First-principles data

Formula, Case, Functional, Remark, "E_seg relative to the most stable site in bulk Ru, averaged per solute atom (negative if bound) [eV]"
70° asymmetric grain boundary (10 -6 -4 1)/(8 -6 -2 -9) containing F solute atoms in close-packed hexagonal Ru, "lowest configuration found in the search, areal density 3.97 solute atoms/nm²", RPBE, not checked against measurements; the solute changed the boundary's structure; a lower structure may exist, -3.30